Computed values

Task: estimate the r²SCAN and r²SCAN+rVV10 result for TmAgTe2 (P-421m).
Answer: clamped-ion dielectric permittivity ε(∞) 9.86, ε_ionic 7.61, RI 3.14, birefringence Δn 0.134, electronic zero-frequency reflectivity R(0) 0.267 and α_e 20.2 Å³ per formula unit